gaseous InF3(SMe2), name: (dimethyl sulfide)trifluoroindium by G0W0@ωB97X-D3(BJ)//ωB97X-D3(BJ) (remark: not checked against measurements) => IE of occupied level 14, numbered from the top with degenerate levels merged 25.2 eV, IE of occupied level 15, numbered from the top with degenerate levels merged 26.8 eV, IE of occupied level 16, numbered from the top with degenerate levels merged 34.5 eV
gaseous InBr3(py), name: tribromo(pyridine)indium by G0W0@ωB97X-D3(BJ)//ωB97X-D3(BJ) (remark: not checked against measurements) => IE of occupied level 14, numbered from the top with degenerate levels merged 21.9 eV, IE of occupied level 15, numbered from the top with degenerate levels merged 22.9 eV, IE of occupied level 16, numbered from the top with degenerate levels merged 23.4 eV, IE of occupied level 17, numbered from the top with degenerate levels merged 24.9 eV, IE of occupied level 18, numbered from the top with degenerate levels merged 25.1 eV, IE of occupied level 19, numbered from the top with degenerate levels merged 25.6 eV
gaseous InBr3(SMe2), name: tribromo(dimethyl sulfide)indium by G0W0@ωB97X-D3(BJ)//ωB97X-D3(BJ) (remark: not checked against measurements) => IE of occupied level 14, numbered from the top with degenerate levels merged 23.6 eV, IE of occupied level 15, numbered from the top with degenerate levels merged 24.1 eV, IE of occupied level 16, numbered from the top with degenerate levels merged 25.2 eV, IE of occupied level 17, numbered from the top with degenerate levels merged 25.3 eV, IE of occupied level 18, numbered from the top with degenerate levels merged 26.7 eV
gaseous Sn(OH)(OiPr), name: hydroxo(isopropoxo)tin by G0W0@ωB97X-D3(BJ)//ωB97X-D3(BJ) (remark: not checked against measurements) => IE of occupied level 14, numbered from the top with degenerate levels merged 19.2 eV, IE of occupied level 15, numbered from the top with degenerate levels merged 22.5 eV, IE of occupied level 16, numbered from the top with degenerate levels merged 24.4 eV, IE of occupied level 17, numbered from the top with degenerate levels merged 29.8 eV
gaseous SnCl3(OEt), name: trichloro(ethoxo)tin by G0W0@ωB97X-D3(BJ)//ωB97X-D3(BJ) (remark: not checked against measurements) => IE of occupied level 14, numbered from the top with degenerate levels merged 24.5 eV, IE of occupied level 15, numbered from the top with degenerate levels merged 25.2 eV, IE of occupied level 16, numbered from the top with degenerate levels merged 25.9 eV, IE of occupied level 17, numbered from the top with degenerate levels merged 30.9 eV
gaseous GaH2(OtBu), name: (tert-butoxo)dihydridogallium by G0W0@ωB97X-D3(BJ)//ωB97X-D3(BJ) (remark: not checked against measurements) => IE of occupied level 14, numbered from the top with degenerate levels merged 26.4 eV, IE of occupied level 15, numbered from the top with degenerate levels merged 30.1 eV
gaseous ZnEt(OSiH3), name: ethyl(siloxo)zinc by G0W0@ωB97X-D3(BJ)//ωB97X-D3(BJ) (remark: not checked against measurements) => IE of occupied level 14, numbered from the top with degenerate levels merged 20.4 eV, IE of occupied level 15, numbered from the top with degenerate levels merged 24.1 eV, IE of occupied level 16, numbered from the top with degenerate levels merged 29.2 eV